DFT results

CrVO<sub>4</sub> (chromium(III) vanadate) in C2/m, no. 12; r²SCAN+U, with HSE06's ε∞; static ε<sub>r</sub> 46
Cu<sub>6</sub>BaO<sub>4</sub> in P2<sub>1</sub>/c, no. 14, temperature: 300; Boltzmann equation in PET-MAD, on a structure that the potential relaxed and DFT didn't; Tr(κ<sub>L</sub>)/3 at 300 K (BTE, ML interatomic potential) 0.58 W/m·K; phonon thermal conductivity in the direction of highest conductivity at 300 K from Boltzmann transport calculations with an ML potential 0.61 W/m·K; phonon thermal conductivity κ<sub>ph</sub> in the direction where it is lowest, from the Boltzmann equation with an ML potential at 300 K 0.54 W/m·K; ratio of largest to smallest principal lattice thermal conductivity at 300 K from the phonon Boltzmann equation with a machine-learnt potential 1.12; directionally averaged lattice thermal conductivity κ<sub>L</sub> of the isotopically pure crystal at 300 K from the phonon BTE with an ML potential 0.58 W/m·K; mean relative phonon linewidth at 300 K (BTE, machine-learning potential) 6.15 %
NbTi<sub>4</sub>N<sub>4</sub> in I4/m, no. 87; PBEsol; net magnetic moment μ 0.0 μB per atom
BiTaS2 in P63/mmc; rev-vdW-DF2; volume 21 Å³/atom
AgSi2P3 in Cmc21; r²SCAN with the gap of HSE06, with independent particles; k<sub>film</sub>(365 nm) 1.59; Re(ñ) of the film at 365 nm 4.13
LaBa<sub>4</sub>O<sub>4</sub> in I4/m, no. 87; r²SCAN; bulk modulus 49 GPa
Sr<sub>2</sub>C<sub>12</sub>HF in P-6m2, no. 187, element: Sr; r²SCAN, harmonic; lowest zone-centre optical mode frequency calculated with r2SCAN (negative if imaginary) 46 cm⁻¹; maximum Γ-point phonon frequency ω<sub>max</sub> (r²SCAN, no non-analytic term correction) 1428 cm⁻¹; lowest wavenumber of the cell-doubling phonons calculated with r2SCAN (negative if imaginary) 25 cm⁻¹; most negative vibrational frequency with the r2SCAN meta-GGA (0 if all frequencies are real) 0 cm⁻¹; maximum phonon frequency (r2SCAN) 1500 cm⁻¹; average phonon frequency (r2SCAN) 734 cm⁻¹
Mo<sub>3</sub>HgS<sub>6</sub> in P6<sub>3</sub>22, no. 182; r²SCAN+rVV10 (remark: with spin-orbit coupling); ΔE vs. competing phases 82 meV atom⁻¹